1. InGaZnO4 (P2/m), Tc on Ga's site, with its cations ordered, net spin 2 μB at charge +2 and 3 μB at charge +1: HISS + one-dimensional multiphonon theory with HSE06 coupling (remark: a lower electronic state was found; such values missed their lab check badly, and real capture can be far faster) direct multiphonon hole capture cross-section at room temperature, charge state +1 4.5e-21 cm²
2. low-quartz SiO2 (0001) surface covered with geminal silanols at 9.7 OH groups per nm², etch step (*O)2Si(OH)2 + HCOOH(g) → (*O)Si(OCHO)(OH)2 + *OH (HCOOH breaking the Si-O back bond), cell area 1.44 nm²: RPBE//r2SCAN+rVV10 (remark: not checked against measurements) adsorption energy of the pre-reaction complex (negative if exothermic) -0.27 eV, ΔE_rxn from isolated reactants to product 1.92 eV, product energy relative to the separated reactants at the best site found 0.80 eV